DFT results

According to HSE06, Fe_Sn in rutile tin dioxide (P4_2/mnm) (charge 0, spin 2, about D2h symmetry, nucleus: Sn with 6 O at 2.05 to 2.12 Å, 3.7 Å from the atom with the most spin, mean of 4 alike) (remark: the isotropic part lacks core polarization) has an a_iso(¹¹⁹Sn) of -26.7 MHz and an A_dip(¹¹⁹Sn) (A∥ = A_iso + 2A_dip) of -0.85 MHz.